Calculated properties

r²SCAN+rVV10 gives bare Cu(110) following bromine adsorption, 11.2 × 10¹⁴ cm⁻² Br added (surface area of 0.72 nm² per cell) (remark: a rebuilt layer, which a real surface needn't reach) a mean Bader charge of added Br bonded to 2 Cu of -0.45 e and a d(Br-Cu), mean for added Br bonded to 2 Cu of 2.355 Å.
transition-state theory on r²SCAN+rVV10 gives tricarbonyl(trimethylenemethane)ruthenium adsorbed on a full inhibitor layer of (dimethylamino)trimethylsilane (bound by SiMe3(NMe2) + H* → SiC3H9* + C2H7N; 2.5 per nm²), less one molecule per cell, on amorphous Si2N2O with 1.7 NH2, 3.4 OH and 3.4 NH per nm² (1.18 nm² cell, gas at 10 Pa) (remark: not checked against measurements; one patch of a glass that a learned potential made; the slab has a lower form; with estimated vibrations) a base-10 logarithm of the equilibrium fractional coverage of the intact adsorbate at 250 °C, without reactions of -8.4.
r²SCAN+rVV10//rev-vdW-DF2 gives SiH<sub>4</sub> adsorbed on Ni-terminated δ-Ni<sub>2</sub>Si(100) (axes b < a < c) (remark: the same calculation in rev-vdW-DF2 missed its lab check on binding energies) a harmonic ΔG<sub>ads</sub> at 200 °C, 10 Pa of -0.89 eV, a harmonic ΔG<sub>ads</sub> at 300 °C, 10 Pa of -0.66 eV and a harmonic ΔG<sub>ads</sub> at 400 °C, 10 Pa of -0.43 eV.
DFT (LDA) predicts that Pca2₁ ZrO<sub>2</sub> with Ba on 6.25% and W on 6.25% of the cation sites (zero stress, single Zr<sub>28</sub>Ba<sub>2</sub>W<sub>2</sub>O<sub>64</sub> SQS, single domain, axis 1 ∥ long axis, axis 3 ∥ P (fluorite reference)) (remark: not checked against measurements; uncertain, as one strain is very soft; functionals disagree widely) has a 33 component of the piezoelectric strain tensor d of -7.3 pm/V.
r²SCAN+rVV10 predicts that the reaction [C2H6N]* + MoCl5 → Cl* + [C2H6N]MoCl4 at a full inhibitor layer of (dimethylamino)trimethylsilane (bound by SiMe3(NMe2) → SiC3H9* + C2H6N*; 0.7 per nm²) on dehydrated amorphous SiO<sub>2</sub> with 1.4 free OH groups per nm² and strained, exposed Si atoms (A = 1.45 nm² per cell) (remark: not checked against measurements; one patch of a glass that a learned potential made; the slab has a lower form) has a TS energy relative to separated reactants of 0.61 eV, an activation barrier from the adsorbed state of 1.50 eV, a final-state energy with products adsorbed, relative to reactants at infinite separation of -0.88 eV and a reaction energy from the separated reactants to the separated products of -0.29 eV.
DFT-r2SCAN gives a substitutional Sn impurity at the Ga site (Sn<sub>Ga</sub>) in GaAl<sub>7</sub>N<sub>8</sub> (space group Cm, no. 8) (chemically ordered alloy) (remark: this charge state isn't settled) a d<sub>NN</sub>(Sn–N) at q = 0 of 2.12 Å, a magnitude of the Sn displacement from its lattice site for defect charge 0 of 0.07 Å, a d<sub>NN</sub>(Sn–N) at q = -1 of 2.14 Å and a magnitude of the Sn displacement from its lattice site for defect charge -1 of 0.07 Å.
rev-vdW-DF2 predicts that the (110) facet of IrAl, Al/Ir-terminated, with adsorbed AlF (in-plane cell area 1.02 nm²) (remark: the surface itself rearranges) has a φ (coverage 13.7 nm⁻²) of 4.52 eV.
LAK on r²SCAN geometries predicts that an O atom (neighbours Ga at 1.90 Å (which has 4 O), Zn at 2.00 Å (4 O), Zn at 2.10 Å (4 O), In at 2.20 Å (3 O); 3.19 Å from the defect) at an O vacancy (charge +1; the missing O was bonded to 2 In and 2 Zn; nearest metals In at 1.9 Å, Zn at 2.1 Å, In at 2.4 Å, Zn at 2.5 Å and Zn at 3.5 Å) in In-Ga-Zn oxide (amorphous, 2:1:3 metal atomic ratio) (remark: a learned potential made the glass; this form is never the stable one in HSE06) has an atomic s spin population ρ<sub>s</sub> in the PAW sphere of 0.005 electrons and a p-projected spin density integrated over the atomic PAW sphere of 0.050 electrons.
rev-vdW-DF2 predicts that HfCp(NMe2)3 adsorbed on bare Ti(0001) (coverage 0.84 per nm², reacted: split into HfC11H21N3 (on Ti) and 2 × H (on Ti), 2 C-H bonds opened) (remark: the same calculation in r2SCAN+rVV10 missed its lab check; the program warned about an electronic state; other products may be lower) has an E<sub>ads</sub> for reactive adsorption from the gas phase (negative if exothermic) of -5.74 eV.
PBEsol + non-self-consistent spin-orbit coupling on rescaled r²SCAN geometries gives a free-standing (0001) slab, 1.11 nm thick, of molybdenum monophosphide (space group P-6m2, no. 187) (7 atomic planes, top and bottom surfaces terminated by phosphorus) a g(E<sub>F</sub>), electronic density of states per atom at the Fermi level of 0.347 states/(eV atom).
LAK on r²SCAN geometries predicts that Si<sub>3</sub>Ge (space group P-4m2) in which Sn replaces 3.12% of the Ge atoms (3.8×10²⁰ cm⁻³) (chemically ordered alloy, periodic neutral impurities, r2SCAN lattice of the undoped host, spin-orbit coupling neglected) (remark: not checked against measurements) has a root-mean-square matrix element for electron scattering by dopants, multiplied by the cell volume, at wavevector transfer 0.57 Å⁻¹ and 0.21 eV from the band edge of 2 eV Å³.
rev-vdW-DF2 predicts that CF adsorbed on bare Co(0001) (coverage 1.19 per nm², intact) (remark: the same calculation in r2SCAN+rVV10 missed its lab check) has an energy of adsorption, negative when adsorption is favorable of -4.79 eV.
rev-vdW-DF2//r²SCAN+rVV10 gives hydroxylated bixbyite Y<sub>2</sub>O<sub>3</sub>(111) (3.1 bridging OH per nm²) with adsorbed ZrCl<sub>4</sub> (coverage 0.52 per nm², reacted: split into ZrCl3 (on O and Y) and Cl (on Y), 1 Zr-Cl bond opened) (remark: not checked against measurements; other products may be lower) an E<sub>ads</sub> for reactive adsorption from the gas phase (negative if exothermic) of -4.68 eV.
HISS predicts that a Si dangling bond (backed by two O and one Si) near the interface of SiO2 on Si(111) (1.4 Å into the amorphous SiO2 from interface 1, total charge 0, reaction: Si• + NH3 → Si-NH2 + H) (remark: one path at one site in one model; the released atom ends up bonded, not free; an end point may not be fully relaxed; more than one step, with one saddle converged; not checked against measurements) has an E<sub>TS</sub> − E(DB⁰) − E(NH<sub>3</sub>, gas) of 0.37 eV.
DFT-HSE06 predicts that near-interfacial oxygen vacancy in the GeO<sub>2</sub>/Ge(001) system (0.8 Å into the Ge from interface 2, at a site bonded to 2 Ge, Fermi level at the VBM of Ge, against O2 molecules) (remark: one site in one model; not converged with the cell's size; not checked against measurements) has a defect formation energy in charge state -1 of 3.85 eV and a defect formation energy in charge state -2 of 4.81 eV.
PBEsol ΔSCF on r²SCAN+rVV10 geometries predicts that a surface Si atom (bonded to 3 Ge, and to Hf of the adsorbate; 0.2 Å above the adsorbate-free surface's top heavy atom) beside the adsorbed product of the step Si-H* + Hf(NEtMe)4 → Si-Hf(NEtMe)3* + HNEtMe on Si<sub>0.5</sub>Ge<sub>0.5</sub>(100)(2×1) surface with one hydrogen atom bonded to each end of every dimer (areal coverage of 0.82 per square nanometer) (remark: its lab check passed, but had no case like this; one random arrangement of the alloy; the product may have lower forms) has a Si 2p3/2 binding energy (referenced to the vacuum level of the adsorbate-free surface, calibrated to one measured line) of 103.74 eV and a XPS chemical shift of Si 2p3/2 from the substrate component of -0.34 eV.
HSE06 on r²SCAN geometries gives an interstitial Mg atom in a-SiO<sub>2</sub> with an OH:Si ratio of 1:6 (charge state +2, E<sub>F</sub> at midgap, averaged over the lowest-energy site of each cell) (remark: not checked against measurements; the glass is a bond-switching model) an E<sub>sol</sub> (ref. free Mg atom) of -3.00 eV.
HISS predicts that a vacancy on the O sublattice (V<sub>O</sub>) in monoclinic hafnium(IV) oxide (space group P2<sub>1</sub>/c, no. 14) (oxygen site having 3 hafnium neighbours, mean distance 2.08 Å, excess of spin-up over spin-down worth 0 μB at charge +2 and 1 μB at charge +1) (remark: the host also self-traps holes; such values missed their lab check) has a vertical emission energy for radiative capture of a hole by the defect in charge state +1 of 2.89 eV and a vertical optical transition energy for hole ionization at q = +2 of 5.60 eV.
LAK on r²SCAN geometries predicts that a Zn atom (bonded to 5 O; 3.35 Å from the defect) at an O vacancy (charge +2; the missing O was bonded to 2 In and 2 Zn; nearest metals In at 2.0 Å, Zn at 2.3 Å, Zn at 2.3 Å, In at 3.0 Å and Zn at 3.4 Å) in In-Ga-Zn oxide (amorphous, 3:1:1 metal atomic ratio) (remark: such values missed their lab check; a learned potential made the glass; includes a lasting rearrangement of the glass) has a ⁶⁷Zn quadrupolar coupling constant C_Q of -15.1 MHz.
DD-RSH-CAM gives a substitutional Li impurity at the Zr site (Li<sub>Zr</sub>) in polar orthorhombic zirconium(IV) oxide a d<sub>NN</sub>(Li–O) at q = +1 of 1.95 Å, a magnitude of the Li displacement from its lattice site for defect charge +1 of 0.52 Å, a d<sub>NN</sub>(Li–O) at q = 0 of 1.87 Å, a magnitude of the Li displacement from its lattice site for defect charge 0 of 0.55 Å, a d<sub>NN</sub>(Li–O) at q = -1 of 1.95 Å and a magnitude of the Li displacement from its lattice site for defect charge -1 of 0.34 Å.
r²SCAN on r²SCAN+rVV10 geometries gives a surface Si atom (bonded to 3 N, and to Cl of the adsorbate; 0.3 Å below the adsorbate-free surface's top heavy atom; one of 3 alike) beside intact adsorbed ZrCl4 on bare β-Si<sub>3</sub>N<sub>4</sub> (0001) surface (areal coverage of 0.67 per square nanometer) (remark: the surface is metastable, as it has a lower form) a ground-state Bader charge of Si of 3.02 e and a QTAIM charge of Si in the presence of the core hole, including the hole's charge of 2.83 e.
DFT-HSE06 gives a vacancy of Se in free-standing monolayer 2H-MoSe2 a stable defect charge q (E<sub>F</sub> = midgap) of 0.00 e, a maximum stable defect charge q<sub>max</sub> of 0.00 e and a lowest stable charge state of -1 e.
r²SCAN+rVV10//rev-vdW-DF2 gives the reaction Rh(cod)(Cp)* + O* → Rh(cyclo[CH2CH2CHCHCH2CHCHCH])(Cp)* + OH* on Rh(111) (cod: 1,5-cyclooctadiene) (remark: the same calculation in rev-vdW-DF2 missed its lab check; DFT didn't follow the whole path; the slab's lower magnetic state isn't used) a reaction barrier referenced to the separately adsorbed reactants of 1.43 eV.
optB88-vdW//r²SCAN+rVV10 gives the reaction O-H* + Hf(NMe2)4 → O-Hf(NMe2)3* + HNMe2 (Hf(NMe2)4 = tetrakis(dimethylamido)hafnium) at a full inhibitor layer of (dimethylamino)trimethylsilane (bound by SiMe3(NMe2) + H* → SiC3H9* + C2H7N; 2.7 per nm²), less one molecule per cell, on amorphous MoO<sub>3</sub> with an OH density of 4.1 nm⁻², as a model of native Mo oxide (A = 1.46 nm² per cell) (remark: not checked against measurements; one patch of a glass that a learned potential made) a final-state energy with products adsorbed, relative to reactants at infinite separation of -2.08 eV and a reaction energy from the separated reactants to the separated products of -1.68 eV.